Q: What does PBE+D3(BJ) give for WMoS2Te2 (P-6m2)?
A: The formation energy per atom is -0.46 eV/atom.

Task: estimate the r²SCAN+D3(BJ) result for Bi2O3 (Fd-3m).
Answer: formation energy per atom -1.31 eV/atom
In experiments on Bi2O3 (monoclinic, P21/c), the formation enthalpy is -574 kJ/mol (298 K).